r2SCAN predicts that Ge_Hf defect near the interface between amorphous HfO$_2$ and the amorphous SiO$_2$ beneath it (7-coordinated site (all O) in amorphous HfO$_2$, 0.1 Å away from interface 2) (remark: one site in one model; a metastable level in HSE06; the glass itself may hold the carrier; includes a wider rearrangement of the stack; involves a charge at which the stack's own anions bond to each other; not converged with the cell's size; the same calculation in HSE06 missed its lab check) has a transition level above valence band of amorphous HfO2 (+2/+1) of 0.83 eV.

TASK gives O interstitial near the amorphous HfO$_2$/amorphous Al$_2$O$_3$ interface (1.5 Å deep in the amorphous Al$_2$O$_3$ measured from interface #1, number of bonds: 2 to O for charge +2 e, 2 to Al and 1 to Hf for charge -2 e) (remark: one site in one model; not converged with the cell's size; the same calculation in HSE06 missed its lab check) a transition level above valence band of amorphous HfO2 (0/-2) of 1.19 eV.